Crystal  Space group  System  Method  Result
Ba2LaTaO6  R-3  Cr substituting for Ta, 1 in 4  DFT-PBEsol  calculated E_gap (HOMO-LUMO) 0.000 eV
In6GaSnP6  No. 1  pair in the close arrangement  r2SCAN+SOC  pair interaction energy (negative = attractive) -1.029 eV